Computed values

## Ni$_{13}$Ga$_{5}$ (space group C2/m)
r²SCAN results
volume per atom: 11 Å^3/atom